DFT results

## orthorhombic LaPd$_4$Au (No. 65)
r2SCAN results
bulk modulus: 137 GPa

## monoclinic Cs$_2$PbCd$_2$Te$_4$ (No. 12)
r2SCAN+rVV10 results
energy above hull: 0.0 meV/atom
cohesive energy: 2.77 eV/atom
density: 5.83 g/cm³
formation energy with spin-orbit coupling: -0.821 eV/atom

## trigonal RbLiCeBr$_6$ (No. 163)
r2SCAN+rVV10 results
mean Bader basin volume (Rb): 29.5 Å³
mean Bader basin volume (Li): 3.9 Å³
mean Bader basin volume (Ce): 18.8 Å³
mean Bader basin volume (Br): 42.7 Å³

## Pt2InBi (P-6m2)
r2SCAN results
absorption of a small sphere in water (400 to 700 nm): 15 μm²/μm³
absorption of a small sphere in water (700 to 1350 nm): 4.9 μm²/μm³

## triclinic C$_{16}$H$_{17}$ClN$_4$OS (No. 2)
r2SCAN+rVV10 results
mean Bader charge (C): 0.25 e
mean Bader charge (H): 0.10 e
mean Bader charge (O): -1.21 e
mean Bader charge (N): -1.09 e
mean Bader charge (S): 0.19 e
mean Bader charge (Cl): -0.25 e

## CoCu5 (C2/m)
r2SCAN results
log moment slope with log volume: 0.44
hydrostatic bulk modulus: 162 GPa

## monoclinic SrV$_2$SbO$_8$ (No. 12)
r2SCAN+U results
elastic constant (C44): 47.2 GPa
elastic constant (C55): 30.8 GPa
elastic constant (C66): 27.0 GPa
elastic constant (C15): -22.5 GPa
elastic constant (C25): -12.8 GPa
elastic constant (C35): -9.1 GPa

## ScPd2 (Pnma)
r2SCAN results
resistivity times mean free path along worst axis: 18.0 ×10⁻¹⁶ Ω m²

## Li4BiInO6 (C2)
r2SCAN results
quadrupole coupling size (In): 59.3 MHz
highest NQR line (In): 9.88 MHz

## Y2Ni5B4 (C2/m)
r2SCAN results
permittivity at 633 nm (ε1): -3.1
permittivity at 633 nm (ε2): 15

## tetragonal YTi$_2$Si$_2$ (No. 139)
r2SCAN results
mean Bader basin volume (Y): 15.7 Å³
mean Bader basin volume (Ti): 13.0 Å³
mean Bader basin volume (Si): 25.4 Å³

## orthorhombic Sc$_2$TiRh$_3$ (No. 65)
r2SCAN results
wavelength (dip in reflectance): 480 nm
reflectance (dip in reflectance): 37 %

## tetragonal BaAlSn$_3$ (No. 107)
r2SCAN results
mean Bader basin volume (Ba): 29.2 Å³
mean Bader basin volume (Al): 16.7 Å³
mean Bader basin volume (Sn): 34.3 Å³

## monoclinic W$_6$PCl$_{17}$ (No. 5)
HSE06 results
calculated least direct gap: 1.49 eV

## hexagonal Sc$_3$Mg$_3$IrGe$_2$ (No. 189), 193Ir Mössbauer spectrum
r2SCAN results
isomer shift against Ir metal (Ir): 1.43 mm/s

## tetragonal CaCu$_8$As$_4$ (No. 87)
r2SCAN results
permittivity at 633 nm (ε1): 8.6
permittivity at 633 nm (ε2): 16

## monoclinic Sc$_3$Ni$_2$Sn$_4$ (No. 12)
r2SCAN results
nearest neighbours (Ni–Sn): 2.54 Å
nearest neighbours (Sc–Ni): 2.66 Å
nearest neighbours (Sc–Sn): 2.98 Å

## monoclinic CuScSnSe$_3$ (No. 12)
r2SCAN results
energy above hull: 99 meV/atom
cohesive energy: 4.05 eV/atom
density: 5.71 g/cm³
formation energy with spin-orbit coupling: -0.919 eV/atom

## orthorhombic Ti$_{12}$In$_3$Sb (No. 47)
r2SCAN results
electrons per atom (filled shells, Sb 5s): 1.5
band centre from the Fermi level (filled shells, Sb 5s): -10.66 eV
electrons per atom (filled shells, Sb 5p): 3.8
band centre from the Fermi level (filled shells, Sb 5p): -4.06 eV

## triclinic ScHfV$_2$O$_6$ (No. 1)
r2SCAN+U results
nearest neighbours (V–O): 1.99 Å
nearest neighbours (Hf–O): 2.02 Å
nearest neighbours (Sc–O): 2.03 Å

## orthorhombic TlCuZrSe$_3$ (No. 63)
r2SCAN results
electron mass (along a): 0.27 m_e
electron mass (along c): 2.4 m_e
electron mass (along b): 4.4 m_e

## monoclinic Na$_3$Tl$_3$AgCl$_8$ (No. 12)
r2SCAN+rVV10 results
mean spins with what they induce (Ag): 1 μB

## tetragonal TiNbZn (No. 129)
r2SCAN results
nearest neighbours (Zn–Zn): 2.70 Å
nearest neighbours (Ti–Nb): 2.78 Å

## ZnMn3O7·3H2O (R-3)
r2SCAN+U+rVV10 results
electron density of states mass: 5.9 m_e
effective density of conduction states at 300 K: 3.6e+20 per cm³
distance to the next conduction band of its spin: 0.00 eV
distance to the conduction bottom of the other spin: 0.40 eV
hole mass: 9.3 m_e
hole density of states mass: 9.0 m_e